First-principles data

monoclinic YSc2H3I6 (Cm) by DFT-r2SCAN (remark: doubtful: it includes the strain energy of another functional's geometry) → mixing enthalpy with respect to R3m ScHI2 and R3m YHI2 7.435 meV per atom
Y2ScH3I6 (Cm) by DFT-r2SCAN (remark: doubtful: it includes the strain energy of another functional's geometry) → mixing enthalpy with respect to R3m ScHI2 and R3m YHI2 6.806 meV per atom